Computed values

compound & space group & case & functional & result \\
\hline
InCdTiCl$_6$ & P312, #149 & (11$\bar{2}$0)-oriented surface, film 13.2 angstroms in thickness & PBEsol & maximum site-projected spin moment 0.848 μB \\
Ba$_2$SrLu$_2$O$_5$Te & I4/mmm, #139 & - & r²SCAN & electron band mass 0.48 m0 \\
Cu2Al5 & - & (101) film, about 8 Å thick, with Co for the outermost Cu & AM05 & spin polarization near the Fermi level -31.23 % \\
KLiTlSb & R3m, #160 & (11$\bar{2}$0)-oriented surface, film 9.4 angstroms in thickness & r²SCAN & surface formation energy 0.4 J/m2 \\